Computed values

At the DFT-HSE06 level, a substitutional tin impurity at the aluminum site (Sn(Al)) (site 5 of 8) in ordered AlP0.5As0.5 [P3m1] (1 out of 32) shows a theoretical maximum bandgap in the neighbourhood of the Fermi energy of 1.082 eV and a theoretical E_LUMO − E_HOMO of 0.000 eV.